[B3LYP-D4/C-PCM] H3PO4-promoted aqueous hydrolysis of GeH3-H at the Ge-H bond, 3 further explicit waters, etchant at 1 mol/L, direct path with no adduct (remark: this method missed its lab check; ωB97M-V's barriers for Ge and SiGe are far above those from measured etch rates): Gibbs energy rise at 25 °C (between the two points that set ωB97M-V's barrier) = 155.5 kJ/mol